{"compound": "the reaction CH3* → CH2* + H* on Rh(211) precovered with 7.5 CH3 per nm²", "system": "1.07 nm² cell", "method": "harmonic transition-state theory on optB88-vdW//rev-vdW-DF2", "remark": "the same calculation in rev-vdW-DF2 missed its lab check on clean surfaces' barriers; the layer rearranges into a higher form than its reference, and a lower one may exist", "lg(k_fwd/s⁻¹) at 200 °C": 9.7, "lg(k_fwd/s⁻¹) at 300 °C": 10.3, "lg(k_fwd/s⁻¹) at 400 °C": 10.7}
{"compound": "elementary step *SiBrCl → *SiBr + *Cl over Sc/Si-terminated ScSi(010) (lattice parameters ordered c < a < b)", "method": "harmonic transition-state theory on optB88-vdW//rev-vdW-DF2", "remark": "the same calculation in rev-vdW-DF2 missed its lab check on barriers; the barrier may be far too high, as the path may not begin at the reactant's lowest pose; the saddle is mainly another motion than the bond's breaking", "lg(k_fwd/s⁻¹) at 200 °C": 5.7, "lg(k_fwd/s⁻¹) at 300 °C": 6.9, "lg(k_fwd/s⁻¹) at 400 °C": 7.7}
{"compound": "the reaction NH3* → NH2* + H* on Ru(10-15) precovered with 0.6 cymene per nm²", "system": "1.69 nm² cell, cymene: p-cymene", "method": "harmonic transition-state theory on RPBE//rev-vdW-DF2", "remark": "the barrier may be too high, as the path starts above the reactants' lowest state; the search may have missed a lower arrangement of the layer", "lg(k_fwd/s⁻¹) at 200 °C": 4.2, "lg(k_fwd/s⁻¹) at 300 °C": 5.7, "lg(k_fwd/s⁻¹) at 400 °C": 6.7, "log10(k_rev/s⁻¹) at 300 °C, per site at unit coverages": -0.1}
{"compound": "Al(C2H5)3* → Al(C2H5)2* + C2H5* on F-precovered, Al-terminated RuAl(100) (11.2 F/nm²)", "system": "surface cell area 1.07 nm²", "method": "harmonic transition-state theory on r2SCAN+rVV10//rev-vdW-DF2", "remark": "the same calculation in rev-vdW-DF2 missed its lab check on clean surfaces' barriers; the layer rearranges into a higher form than its reference, and a lower one may exist; it may split as it lands; may be too fast, as any rise to the separated fragments isn't counted", "lg(k_fwd/s⁻¹) at 200 °C": 11.5, "lg(k_fwd/s⁻¹) at 300 °C": 11.8, "lg(k_fwd/s⁻¹) at 400 °C": 12.0}
{"compound": "W(CH3)(CH)* dissociation into W(CH)* and CH3* on W(110)", "method": "harmonic transition-state theory on optB88-vdW//rev-vdW-DF2", "remark": "the same calculation in rev-vdW-DF2 missed its lab check on barriers", "lg(k_fwd/s⁻¹) at 200 °C": 6.4, "lg(k_fwd/s⁻¹) at 300 °C": 7.5, "lg(k_fwd/s⁻¹) at 400 °C": 8.3, "log10(k_rev/s⁻¹) at 300 °C, per site at unit coverages": 9.3}
{"compound": "reaction Ir(CH2CHCHCH2)(Cp)* → Ir(Cp)* + CH2CHCHCH2* on Ir(211) precovered with 5.5 H per nm²", "system": "surface cell area 1.82 nm²", "method": "harmonic transition-state theory on rev-vdW-DF2", "remark": "this method missed its lab check on clean surfaces' barriers; may be too fast, as any rise to the separated fragments isn't counted", "lg(k_fwd/s⁻¹) at 200 °C": 11.4, "lg(k_fwd/s⁻¹) at 300 °C": 11.7, "lg(k_fwd/s⁻¹) at 400 °C": 12.0, "log10 γ (reaction probability per gas-phase collision with the surface, no blocking by the layer, 300 °C)": 0.0}
{"compound": "elementary step Al(CH2CHCH2)I2* + * → Al(CH2CHCH2)I* + I* on Ni2Al3(10-11) with Al termination", "method": "harmonic transition-state theory on RPBE//rev-vdW-DF2", "lg(k_fwd/s⁻¹) at 200 °C": 9.8, "lg(k_fwd/s⁻¹) at 300 °C": 10.5, "lg(k_fwd/s⁻¹) at 400 °C": 11.0, "log10(k_rev/s⁻¹) at 300 °C, per site at unit coverages": 5.9, "log10 of the reactive sticking probability at 300 °C": 0.0}
{"compound": "CH3CHCH2N(CH3)CH3* → CH3N(CH3)CH2CHCH2* + H* step on a θ-CuAl2(101) slab with mixed Al/Cu termination", "method": "harmonic transition-state theory on rev-vdW-DF2", "remark": "this method missed its lab check on barriers", "lg(k_fwd/s⁻¹) at 200 °C": -1.3, "lg(k_fwd/s⁻¹) at 300 °C": 1.2, "lg(k_fwd/s⁻¹) at 400 °C": 2.9, "log10(k_rev/s⁻¹) at 300 °C, per site at unit coverages": 2.3}
{"compound": "N2H4* dissociation to 2 NH2* on Mo(321) pre-covered with 6.3 I atoms/nm²", "system": "surface cell area 1.11 nm²", "method": "harmonic transition-state theory on rev-vdW-DF2", "remark": "this method missed its lab check on clean surfaces' barriers; the barrier may be too high, as the path starts above the reactants' lowest state", "lg(k_fwd/s⁻¹) at 200 °C": 6.5, "lg(k_fwd/s⁻¹) at 300 °C": 7.7, "lg(k_fwd/s⁻¹) at 400 °C": 8.5, "log10(k_rev/s⁻¹) at 300 °C, per site at unit coverages": -16.7}
{"compound": "elementary step IrCl(CO)3* → IrCl(CO)2* + CO* on IrAl(110) (Al/Ir termination) precovered with 5.9 CH3 per nm²", "system": "surface cell area 1.02 nm²", "method": "harmonic transition-state theory on r2SCAN+rVV10//rev-vdW-DF2", "remark": "the same calculation in rev-vdW-DF2 missed its lab check on clean surfaces' barriers; may be too fast, as any rise to the separated fragments isn't counted", "lg(k_fwd/s⁻¹) at 200 °C": 9.2, "lg(k_fwd/s⁻¹) at 300 °C": 9.8, "lg(k_fwd/s⁻¹) at 400 °C": 10.2, "log10 γ (reaction probability per gas-phase collision with the surface, no blocking by the layer, 300 °C)": 0.0}
{"compound": "reaction CoCp(CO)2* → Co(CO)2* + (Cp)* on Co/Si-terminated CoSi(100) precovered with 6.4 Cl per nm²", "system": "surface cell area 1.56 nm²", "method": "harmonic transition-state theory on rev-vdW-DF2", "remark": "this method missed its lab check on clean surfaces' barriers; the surface itself rearranges; the layer rearranges into a higher form than its reference, and a lower one may exist; DFT didn't follow the whole path; may be too fast, as any rise to the separated fragments isn't counted", "lg(k_fwd/s⁻¹) at 200 °C": -3.2, "lg(k_fwd/s⁻¹) at 300 °C": -0.3, "lg(k_fwd/s⁻¹) at 400 °C": 1.7}
{"compound": "reaction AlH3(N(CH3)3)* → AlH2(N(CH3)3)* + H* on Al-terminated Al3Ta(110) precovered with 7.2 Cl per nm²", "system": "surface cell area 1.4 nm²", "method": "harmonic transition-state theory on RPBE//rev-vdW-DF2", "remark": "the surface itself rearranges; an adsorbed state may be short-lived; the layer has a lower arrangement that the search missed; may include a further rebuilding of the surface; may be too fast, as any rise to the separated fragments isn't counted", "lg(k_fwd/s⁻¹) at 200 °C": 10.9, "lg(k_fwd/s⁻¹) at 300 °C": 11.2, "lg(k_fwd/s⁻¹) at 400 °C": 11.4}
{"compound": "reaction Ni(Me-amd)2* → Ni(Me-amd)* + Me-amd* on Al/Ni-terminated NiAl(110) precovered with 2.4 Me-amd per nm²", "system": "1.64 nm² cell, Me-amd: N,N'-dimethylacetamidinate", "method": "harmonic transition-state theory on rev-vdW-DF2", "remark": "this method missed its lab check on clean surfaces' barriers; an adsorbed state may be short-lived; the barrier may be far too high, as the path may not begin at the reactant's lowest pose; the saddle has no imaginary mode on a rigid slab; may be too fast, as any rise to the separated fragments isn't counted", "lg(k_fwd/s⁻¹) at 200 °C": 7.7, "lg(k_fwd/s⁻¹) at 300 °C": 8.8, "lg(k_fwd/s⁻¹) at 400 °C": 9.6}
{"compound": "dissociation of adsorbed SiH2I2 into SiHI2* and H* on Si-terminated WSi2(112) (tetragonal phase) bearing 6.4 CH per nm²", "system": "surface cell area 1.24 nm²", "method": "harmonic transition-state theory on r2SCAN+rVV10//rev-vdW-DF2", "remark": "the same calculation in rev-vdW-DF2 missed its lab check on clean surfaces' barriers; the surface itself rearranges; the layer rearranges into a higher form than its reference, and a lower one may exist; the saddle is mainly another motion than the bond's breaking", "lg(k_fwd/s⁻¹) at 200 °C": 5.2, "lg(k_fwd/s⁻¹) at 300 °C": 6.4, "lg(k_fwd/s⁻¹) at 400 °C": 7.2, "log10(k_rev/s⁻¹) at 300 °C, per site at unit coverages": -0.8}
{"compound": "the reaction Pt(CH3)3(Cp)* → Pt(CH3)3* + (Cp)* on Si-terminated PtSi(011) (axes b < a < c) precovered with 3.8 CH3 per nm²", "system": "1.58 nm² cell", "method": "harmonic transition-state theory on optB88-vdW//rev-vdW-DF2", "remark": "the same calculation in rev-vdW-DF2 missed its lab check on clean surfaces' barriers; the barrier may be too high, as the path starts above the reactants' lowest state; the saddle has no imaginary mode on a rigid slab; may be too fast, as any rise to the separated fragments isn't counted; further bonds break past the saddle", "lg(k_fwd/s⁻¹) at 200 °C": 1.2, "lg(k_fwd/s⁻¹) at 300 °C": 3.2, "lg(k_fwd/s⁻¹) at 400 °C": 4.7, "log10 γ (reaction probability per gas-phase collision with the surface, no blocking by the layer, 300 °C)": -1.4}
{"compound": "reaction TiCpCl2* → TiCl2* + (Cp)* on Si/Ti-terminated C54-TiSi2(131) (axes a < b < c)", "method": "harmonic transition-state theory on optB88-vdW//rev-vdW-DF2", "remark": "the same calculation in rev-vdW-DF2 missed its lab check on barriers; the barrier may be too low, as DFT didn't follow the whole path; a much lower path may exist; DFT didn't follow the whole path", "lg(k_fwd/s⁻¹) at 200 °C": 0.4, "lg(k_fwd/s⁻¹) at 300 °C": 2.7, "lg(k_fwd/s⁻¹) at 400 °C": 4.3, "log10(k_rev/s⁻¹) at 300 °C, per site at unit coverages": 0.5}
{"compound": "surface reaction SiH2Cl2* → SiHCl2* + H* over IrSi(011), Si-terminated, axes b < a < c, with a preadsorbed F density of 10.2 per nm²", "system": "surface cell area 1.57 nm²", "method": "harmonic transition-state theory on rev-vdW-DF2", "remark": "this method missed its lab check on clean surfaces' barriers; the surface itself rearranges; the layer rearranges into a lower form than its reference; an adsorbed state may be short-lived; it may split as it lands; the layer has a lower arrangement that the search missed; counts from the reactant's rearranged layer; the search may have missed a lower arrangement of the layer; may include a further rebuilding of the surface", "lg(k_fwd/s⁻¹) at 200 °C": 7.4, "lg(k_fwd/s⁻¹) at 300 °C": 8.3, "lg(k_fwd/s⁻¹) at 400 °C": 8.9}
{"compound": "reaction MoBr4* + SiH3* → MoBr3* + SiH3Br* on tetragonal MoSi2(110) with a mixed Mo/Si termination", "method": "harmonic transition-state theory on RPBE//rev-vdW-DF2", "log10 of the forward rate constant in site⁻¹ s⁻¹ at 200 °C and unit coverages": 5.8, "log10 of the forward rate constant in site⁻¹ s⁻¹ at 300 °C and unit coverages": 7.1, "log10 of the forward rate constant in site⁻¹ s⁻¹ at 400 °C and unit coverages": 8.1, "log10(k_rev/s⁻¹) at 300 °C, per site at unit coverages": 9.8}
{"compound": "step Al(N,N'-dimethylacetamidinate)* → Al* + N,N'-dimethylacetamidinate* on Co(0001)", "system": "Me-amd: N,N'-dimethylacetamidinate", "method": "harmonic transition-state theory on r2SCAN+rVV10//rev-vdW-DF2", "remark": "the same calculation in rev-vdW-DF2 missed its lab check on barriers", "lg(k_fwd/s⁻¹) at 200 °C": -3.7, "lg(k_fwd/s⁻¹) at 300 °C": -1.2, "lg(k_fwd/s⁻¹) at 400 °C": 0.6, "log10(k_rev/s⁻¹) at 300 °C, per site at unit coverages": 9.2}
{"compound": "surface reaction AlClI2* → AlI2* + Cl* over η2-CuAl(001) (Al/Cu termination, b < c < a setting)", "method": "harmonic transition-state theory on optB88-vdW//rev-vdW-DF2", "remark": "the same calculation in rev-vdW-DF2 missed its lab check on barriers", "lg(k_fwd/s⁻¹) at 200 °C": 9.8, "lg(k_fwd/s⁻¹) at 300 °C": 10.3, "lg(k_fwd/s⁻¹) at 400 °C": 10.7, "log10(k_rev/s⁻¹) at 300 °C, per site at unit coverages": 10.6, "log10 of the reactive sticking probability at 300 °C": 0.0}
{"compound": "the reaction SiH3Cl* → SiH3* + Cl* on Si-terminated CoSi2(111) precovered with 3.6 CO per nm²", "system": "1.12 nm² cell", "method": "harmonic transition-state theory on RPBE//rev-vdW-DF2", "remark": "the reactant is unbound in this method, so this means little", "lg(k_fwd/s⁻¹) at 200 °C": 0.0, "lg(k_fwd/s⁻¹) at 300 °C": 2.0, "lg(k_fwd/s⁻¹) at 400 °C": 3.4}
{"compound": "Rh(C2H4)2* dissociation to Rh(C2H4)* and C2H4* on Al–Rh-terminated RhAl(110) with an adlayer of 11.9 Al atoms nm⁻²", "system": "surface cell area 1.01 nm²", "method": "harmonic transition-state theory on r2SCAN+rVV10//rev-vdW-DF2", "remark": "the same calculation in rev-vdW-DF2 missed its lab check on clean surfaces' barriers", "lg(k_fwd/s⁻¹) at 200 °C": 12.3, "lg(k_fwd/s⁻¹) at 300 °C": 12.2, "lg(k_fwd/s⁻¹) at 400 °C": 12.1, "log10(k_rev/s⁻¹) at 300 °C, per site at unit coverages": 0.7}
{"compound": "the reaction Ti(C6H6)* → Ti(cyclo[CCHCHCHCHCH])* + H* on Si/Ti-terminated Ti5Si3(0001)", "method": "harmonic transition-state theory on optB88-vdW//rev-vdW-DF2", "remark": "the same calculation in rev-vdW-DF2 missed its lab check on barriers; the program warned about an electronic state", "lg(k_fwd/s⁻¹) at 200 °C": 5.7, "lg(k_fwd/s⁻¹) at 300 °C": 7.1, "lg(k_fwd/s⁻¹) at 400 °C": 8.0, "log10(k_rev/s⁻¹) at 300 °C, per site at unit coverages": 0.8}
{"compound": "reaction Ti(cyclo[CCHCHCHCH])(Cp)* → Ti(Cp)* + cyclo[CCHCHCHCH]* on Si-terminated TiSi(210) (axes b < c < a)", "method": "harmonic transition-state theory on r2SCAN+rVV10//rev-vdW-DF2", "remark": "the same calculation in rev-vdW-DF2 missed its lab check on barriers; an adsorbate's ring lies on the surface, and has nearly left its metal", "lg(k_fwd/s⁻¹) at 200 °C": 8.9, "lg(k_fwd/s⁻¹) at 300 °C": 9.5, "lg(k_fwd/s⁻¹) at 400 °C": 10.0}
{"compound": "the reaction SiH2SiH2* → 2 SiH2* on Ni-terminated δ-Ni2Si(100) (axes b < a < c) precovered with 13.4 Si per nm²", "system": "1.05 nm² cell", "method": "harmonic transition-state theory on RPBE//rev-vdW-DF2", "remark": "the surface itself rearranges; the barrier may be too high, as the path starts above the reactants' lowest state; the saddle has no imaginary mode on a rigid slab", "lg(k_fwd/s⁻¹) at 200 °C": 1.0, "lg(k_fwd/s⁻¹) at 300 °C": 3.0, "lg(k_fwd/s⁻¹) at 400 °C": 4.4}
{"compound": "reaction Hf(NH2)CpCl3* + H* → Hf(NH2)CpCl2* + HCl* on Hf/N-terminated HfN(100)", "method": "harmonic transition-state theory on r2SCAN+rVV10//rev-vdW-DF2", "remark": "the same calculation in rev-vdW-DF2 missed its lab check on barriers; a reactant or product has no intact minimum", "log10 of the forward rate constant in site⁻¹ s⁻¹ at 200 °C and unit coverages": -25.4, "log10 of the forward rate constant in site⁻¹ s⁻¹ at 300 °C and unit coverages": -18.7, "log10 of the forward rate constant in site⁻¹ s⁻¹ at 400 °C and unit coverages": -13.9}
{"compound": "the reaction MoN(PF3)3* → MoN(PF3)2* + PF3* on Mo/N-terminated β-Mo2N(001)", "method": "harmonic transition-state theory on r2SCAN+rVV10//rev-vdW-DF2", "remark": "the same calculation in rev-vdW-DF2 missed its lab check on barriers; the program warned about an electronic state", "lg(k_fwd/s⁻¹) at 200 °C": 4.8, "lg(k_fwd/s⁻¹) at 300 °C": 6.4, "lg(k_fwd/s⁻¹) at 400 °C": 7.5}
{"compound": "reaction PtO(MeCp)* → Pt(MeCp)* + O* on Pt(111)", "method": "harmonic transition-state theory on RPBE//rev-vdW-DF2", "remark": "an adsorbate's ring lies on the surface, and has nearly left its metal", "lg(k_fwd/s⁻¹) at 200 °C": 12.4, "lg(k_fwd/s⁻¹) at 300 °C": 12.6, "lg(k_fwd/s⁻¹) at 400 °C": 12.8}
{"compound": "the reaction Si2H6* → 2 SiH3* on Ni/Si-terminated NiSi(111) precovered with 1.7 CH2CHCH2 per nm²", "system": "1.16 nm² cell", "method": "harmonic transition-state theory on rev-vdW-DF2", "remark": "this method missed its lab check on clean surfaces' barriers; an adsorbed state may be short-lived; it may split as it lands; the saddle has no imaginary mode on a rigid slab; the surface itself rearranges; an earlier saddle may be higher", "lg(k_fwd/s⁻¹) at 200 °C": 9.5, "lg(k_fwd/s⁻¹) at 300 °C": 9.7, "lg(k_fwd/s⁻¹) at 400 °C": 9.8}
{"compound": "cleavage of AlHCl2* into AlCl2* + H* on a D0₂₃ ZrAl3(110) slab terminated by Al", "method": "harmonic transition-state theory on r2SCAN+rVV10//rev-vdW-DF2", "remark": "the same calculation in rev-vdW-DF2 missed its lab check on barriers", "lg(k_fwd/s⁻¹) at 200 °C": 9.9, "lg(k_fwd/s⁻¹) at 300 °C": 10.6, "lg(k_fwd/s⁻¹) at 400 °C": 11.1, "log10(k_rev/s⁻¹) at 300 °C, per site at unit coverages": 11.7, "log10 of the reactive sticking probability at 300 °C": 0.0}